At the r2SCAN+rVV10 level, C2S2Cl4 [P21/c] shows an electron effective mass for density of states calculations of 5.5 m0, a conduction-band effective DOS at 300 K of 3.2e+20 cm⁻³, a splitting between the lowest and second-lowest conduction bands of 0.00 eV, a valence-band hole effective mass of 21 m0, a hole density-of-states effective mass of 21 m0 and a valence-band effective DOS at 300 K of 2.4e+21 cm⁻³.
According to DFT (r2SCAN), LiHP2O6 [C2/c] has an electron effective mass for density of states calculations of 0.58 m0, a conduction-band effective DOS at 300 K of 1.1e+19 cm⁻³, a splitting between the lowest and second-lowest conduction bands of 1.93 eV, a valence-band hole effective mass of 6.7 m0, a hole density-of-states effective mass of 10 m0 and a valence-band effective DOS at 300 K of 8.1e+20 cm⁻³.
According to r2SCAN+rVV10, RbCoZrSe3 [P2_1/m] has an electron effective mass for density of states calculations of 0.95 m0, a conduction-band effective DOS at 300 K of 2.3e+19 cm⁻³, a separation between the lowest conduction band and the next one of the same spin of 0.24 eV, a valence-band hole effective mass of 3.9 m0, a hole density-of-states effective mass of 9.1 m0 and a valence-band effective DOS at 300 K of 6.9e+20 cm⁻³.
At the DFT (r2SCAN) level, ZnAu2F8 [P4/mcc] shows an electron effective mass for density of states calculations of 1.5 m0, a conduction-band effective DOS at 300 K of 4.6e+19 cm⁻³, a splitting between the lowest and second-lowest conduction bands of 0.41 eV, a valence-band hole effective mass of 2.6 m0, a hole density-of-states effective mass of 4.3 m0 and a valence-band effective DOS at 300 K of 2.2e+20 cm⁻³.
According to DFT (r2SCAN), Zn6VO4(PO4)3 [P1] has an electron effective mass for density of states calculations of 9.9 m0, a conduction-band effective DOS at 300 K of 7.8e+20 cm⁻³, a splitting between the lowest and second-lowest conduction bands of 0.06 eV, a valence-band hole effective mass of 5.9 m0, a hole density-of-states effective mass of 7.0 m0 and a valence-band effective DOS at 300 K of 4.7e+20 cm⁻³.
According to r2SCAN+rVV10, Fr2SeCl6 [Fm-3m] has an electron effective mass for density of states calculations of 1.7 m0, a conduction-band effective DOS at 300 K of 5.6e+19 cm⁻³, a splitting between the lowest and second-lowest conduction bands of 0.72 eV, a valence-band hole effective mass of 3.0 m0, a hole density-of-states effective mass of 9.5 m0 and a valence-band effective DOS at 300 K of 7.4e+20 cm⁻³.
According to DFT (r2SCAN), PbClF [Pnma] has an electron effective mass for density of states calculations of 1.4 m0, a conduction-band effective DOS at 300 K of 4.4e+19 cm⁻³, a splitting between the lowest and second-lowest conduction bands of 0.00 eV, a valence-band hole effective mass of 1.3 m0, a hole density-of-states effective mass of 2.0 m0 and a valence-band effective DOS at 300 K of 7.3e+19 cm⁻³.
At the DFT (r2SCAN) level, zircon terbium vanadate shows an electron effective mass for density of states calculations of 1.2 m0, a conduction-band effective DOS at 300 K of 3.2e+19 cm⁻³, a splitting between the lowest and second-lowest conduction bands of 0.63 eV, a valence-band hole effective mass of 4.3 m0, a hole density-of-states effective mass of 6.4 m0 and a valence-band effective DOS at 300 K of 4.1e+20 cm⁻³.